Formula	System	Method	Remark	Mean initial-state O 1s binding-energy shift (relative to the same atoms without the defect) [eV]
amorphous InGaZnO4	12 O atoms (those within 4 Å of the defect) at an O vacancy holding one H (charge +1; as H on metal; the missing O was bonded to 3 In and 1 Ga; nearest metals In at 2.2 Å, Ga at 2.3 Å, In at 2.3 Å, In at 2.7 Å and Ga at 3.6 Å)	r²SCAN	not checked against measurements; a learned potential made the glass; without the cell's charged background, about 0.2 eV higher per unit of positive charge	0.00